Calculated properties

1. tetragonal BaAg₂GaAs (I4mm): LDA formation energy per atom -0.49 eV per atom
2. MgBe4S5 (I-4): r2SCAN static relative permittivity 7.3